Simulation summary

HISS run on Cs2MnBr6 (Fm-3m), (111) surface, 12.2 Å film finished: EA = 5.63 eV
GGA-PBEsol run on Cu2ZrS3, neutral S vacancy (next to 2 Cu and 2 Zr) in a sheet, 36-atom cell finished: EA = 4.68 eV
r²SCAN run on Ga2V2O7 (C2/m), (110) surface, 9.7 Å film finished: EA = 4.48 eV
HSE run on TlNbOF4 (100) (C2), 4.6 Å thick film finished: EA = 3.59 eV
r2SCAN+D3(BJ)-ATM run on Rb2YScS4 (P-3m1), (11-20) surface, 5.9 Å film finished: EA = 2.44 eV
WC run on CaAl2Se4 (I422), (100) surface, 3.7 Å film finished: EA = 3.09 eV
r²SCAN run on MgHgZnS3 (010) (Imm2), 8.0 Å thick film finished: EA = 4.09 eV
HSE run on InGa3P3Sb (P3m1), (11-20) surface, 6.0 Å film finished: EA = 4.26 eV
GGA-PBEsol run on InGaPSb (010) (Cm), 6.3 Å thick film finished: EA = 4.74 eV
HSE run on Mg4VO5 (001) (I4/m), 6.4 Å thick film (remark: not the ground state) finished: EA = 1.36 eV
LDA run on TiS3 (Cmcm), sheet, 3 layers finished: EA = 5.23 eV
vdW-DF3-opt2 run on Rb2LiCoCl6 (P-3m1), (11-20) surface, 13.7 Å film finished: EA = 5.02 eV
HSEsol run on Pd2Se3 (Cmcm), nanosheet, 1L finished: EA = 4.17 eV
r²SCAN run on ZrF4, sheet finished: EA = 4.04 eV
rev-vdW-DF2 run on MgWO4 (C2/c), nanosheet, 1L finished: EA = 4.53 eV
optB88-vdW run on Cs2PoAt6 (Fm-3m), (111) surface, 6.9 Å film finished: EA = 4.24 eV